DFT results

| crystal | symmetry | case | theory | result |
|---|---|---|---|---|
| Ni4AuGa3 | P4/mmm | - | rev-vdW-DF2 | density of states within about 0.2 eV of the Fermi level 0.561 states/eV per atom |
| NiSi2 | Fm-3m | +2.25% shear strain between [110] and [001] | PBEsol+DMFT | calculated band gap 0.00 eV |
| AgBiSr | I4<sub>1</sub>md | at 4 gigapascals | rVV10 | density of states within about 0.2 eV of the Fermi level 0.365 states/eV per atom |
| HI<sub>2</sub>La | R3m | - | TASK | mean electron mass 1.92 m_e |